At the r²SCAN level, Ca$_2$Cu$_3$SbO$_6$ (R-3c, No. 167) shows a shear modulus of 38 GPa and a Young's modulus of 100 GPa.
At the r²SCAN level, Cd$_3$Zr$_2$O$_7$ (Cmc2$_1$, No. 36) shows a shear modulus of 61 GPa and a Young's modulus of 164 GPa.